Calculated properties

- NaLiTaNbO6 in R3: HSE06@PBE theoretical band gap 5.05 eV